Computed values

| Crystal | Symmetry | Theory | Remark | Ratio of bulk modulus to shear modulus | Longitudinal wave speed c$_L$ [km/s] | Transverse speed of sound [km/s] | Average elastic wave velocity v$_m$ [km/s] | Debye temp. [K] | Minimum lattice thermal conductivity κ$_{min}$ [W/(m K)] |
|---|---|---|---|---|---|---|---|---|---|
| orthorhombic intermetallic BaPt$_2$Ga$_5$ | Immm, no. 71 | DFT-r2SCAN | metallic, and in good metals electrons carry most of the heat | 1.73 | 3.74 | 2.14 | 2.37 | 261 | 0.61 |
| Ti4PdC2 | Cmcm | DFT-r2SCAN | metallic, and in good metals electrons carry most of the heat | 1.88 | 7.48 | 4.17 | 4.65 | 588 | 1.6 |
| rhombohedral CH$_6$F$_6$N$_3$P | R$\bar{3}$m, no. 166 | r²SCAN+rVV10 | - | 2.41 | 3.89 | 2.01 | 2.25 | 324 | 1.0 |
| Ti5NbIn6 | Immm | DFT-r2SCAN | metallic, and in good metals electrons carry most of the heat | 1.68 | 4.94 | 2.84 | 3.16 | 351 | 0.82 |